Calculated properties

Within SCAN, cubic BaSrZrPbO<sub>6</sub> (space group F-43m) (remark: doubtful) is found to have a hole mass (harmonic mean over directions) of 1.304 m_e.

orthorhombic YScAl<sub>2</sub>N<sub>4</sub> (yttrium scandium aluminum nitride) (space group Cmmm) was studied in DFT-PBEsol, where its computed band gap equals 0.75 eV.